## half-Heusler IrZrAs, neutral arsenic vacancy (V(As)), vs. pure elements, 48 atoms/cell
HSE06 results
remark: doubtful: it includes the strain energy of another functional's geometry
E_f: 5.6 eV